Q: What does r2SCAN on r2SCAN+rVV10 geometries give for a substrate-free ZrO2 film 6 cation layers thick, cut parallel to the (001) plane of the antipolar Pbca crystal (planes indexed in a 10.1 Å × 5.3 Å × 5.1 Å cell, no surface passivation, 2 substitutional La (Zr site, 2nd cation layer) and 1 vacant O site per 53 Å² cell) (remark: the same calculation in r2SCAN+rVV10 missed its lab check; the doped film is only metastable with the dopants in the middle)?
A: The segregation energy relative to the film center (negative if favorable) is -0.671 eV per La.